crystal  case  theory  remark  binding energy (positive if bound) relative to 2 separate atoms of interstitial F 5.9 Å into the amorphous SiO2 (Fermi level at the VBM of orthorhombic Hf0.5Zr0.5O2) [eV]
O vacancy with added 2 F near the interface of orthorhombic Hf0.5Zr0.5O2(100) on amorphous SiO2  orthorhombic Hf0.5Zr0.5O2 side, distance to interface 1 = 0.3 Å  r2SCAN  one site in one model; the defect moves or rebonds away from this site; not checked against measurements  2.19